{"compound": "Si(100)-(2×1), with one F on each dimer atom", "system": "etch step F2(g) → F (on a further Si) + F (on the site's own Sn and its neighbour Si), with the surface's Sn-Si parted (the first reaction of F2 near the Sn-Si back bond of (*Si)2(*SiF)SnF; Sn in place of the reacting Si atom), 1.18 nm² cell", "method": "r2SCAN+rVV10", "remark": "not checked against measurements", "adsorption energy before reaction (negative if bound) [eV]": -0.24, "reaction energy (from the separated reactants to the product) [eV]": -6.84}
{"compound": "(101) surface of α-cristobalite SiO2 with 4.9 Q³ silanols per nm²", "system": "reaction Ta-O-H* + SiH3(NiPr2) → Ta-O-SiH3* + HNiPr2 (next cycle's ligand exchange; following O-H* + TaCl5 → O-TaCl4* + HCl and then O-TaCl4* + H2O → O-TaCl3(OH)* + HCl and then O-TaCl3(OH)* + H2O → O-TaCl2(OH)2* + HCl and then O-TaCl2(OH)2* + H2O → O-TaCl(OH)3* + HCl and then O-TaCl(OH)3* + H2O → O-Ta(OH)4* + HCl; the grafted Ta is bonded to one O and one OH of the surface), 1.63 nm² cell", "method": "rev-vdW-DF2//r2SCAN+rVV10", "remark": "not checked against measurements", "adsorption energy before reaction (negative if bound) [eV]": -0.94, "reaction energy (from the separated reactants to the separated products) [eV]": -0.83, "reaction energy (from the separated reactants to the adsorbed products, before desorption) [eV]": -1.32, "desorption energy of the gaseous product [eV]": 0.49}
{"compound": "2×1-reconstructed Ge(001), otherwise H-terminated", "system": "reaction In(CH3)3(g) → In(CH3)2* + CH3* (dissociative adsorption) at the two atoms of one dimer (bare Ge and bare Ge), 2.56 nm² cell", "method": "HSE06-D3(BJ)//r2SCAN+rVV10", "remark": "not checked against measurements", "adsorption energy before reaction (negative if bound) [eV]": -0.92, "reaction energy (from the separated reactants to the product) [eV]": -2.68}
{"compound": "β-Si3N4(0001) slab whose surface carries 6.0 F atoms and 6.0 NH species per nm²", "system": "etch step (*N)SiF3 + Cl(g) → *N• + SiClF3(g) (Cl• breaking the last Si-N back bond, from the Si side; once the site has reacted with 2 HF), 1.50 nm² cell", "method": "HSE06-D3(BJ)//r2SCAN+rVV10", "remark": "not checked against measurements; without the halogen atom's spin-orbit coupling", "adsorption energy before reaction (negative if bound) [eV]": -0.46, "reaction energy (from the separated reactants to the separated products) [eV]": 0.20, "reaction energy (from the separated reactants to the adsorbed products, before desorption) [eV]": -0.20}